First-principles data

crystal & space group & case & method & remark & result \\
\hline
SrMg5In2 & Immm & (010) surface, 8.7 Å film & HSEsol & doubtful & electronic density of states near the Fermi level (within about 0.2 eV) 0.421 states/eV per atom \\
La10ZnAgPb6 & P-31m & - & HISS & - & electronic density of states near the Fermi level (within about 0.4 eV) 0.759 states/eV per atom; maximum phonon frequency at Γ (simulation cell) 127.3 cm-1 \\
(010) Ag4Pd3 surface & Immm & 9.9 Å thick & DFT (PBEsol) & - & γ_surf 1.51 J/m² \\
ZnSnSe2 & P6_3mc & neutral Se monovacancy (next to 3 Sn), 32-atom supercell & RS-DDH & - & theoretical width of the largest electronic gap close to E_F 1.319 eV; theoretical E_gap (HOMO-LUMO) 1.319 eV \\